First-principles data

Sr3AlO4F (I4/mcm) by r2SCAN with spin–orbit coupling => r2SCAN gap with the coupling 5.06 eV
SrLa2S2F4 (I4/mmm) by r2SCAN with spin–orbit coupling => r2SCAN gap with the coupling 2.18 eV
Ba3Al2Bi4 (C2/c) by r2SCAN with spin–orbit coupling => r2SCAN gap with the coupling 0.24 eV
NaIn(AsO4)F (C2/c) by r2SCAN with spin–orbit coupling => r2SCAN gap with the coupling 3.54 eV
C28H32O4S2 (P-1) by r2SCAN with spin–orbit coupling => r2SCAN gap with the coupling 1.37 eV
RbCuSb2Se4·H2O (Pnma) by r2SCAN with spin–orbit coupling => r2SCAN gap with the coupling 0.38 eV
Zn2(BO3)(OH)·H2O (P1) by r2SCAN with spin–orbit coupling => r2SCAN gap with the coupling 3.80 eV
Pb3GeBr6Cl2 (C2/m) by r2SCAN with spin–orbit coupling => r2SCAN gap with the coupling 1.97 eV
Cu2Cd3Cl8 (C2/m) by r2SCAN with spin–orbit coupling => r2SCAN gap with the coupling 1.86 eV
Cs2NaPCl6 (Fm-3m) by r2SCAN with spin–orbit coupling => r2SCAN gap with the coupling 2.86 eV
BaCa2Ge3O9 (P-1) by r2SCAN with spin–orbit coupling => r2SCAN gap with the coupling 4.03 eV
Li2GeMoN4 (I-4) by r2SCAN with spin–orbit coupling => r2SCAN gap with the coupling 1.95 eV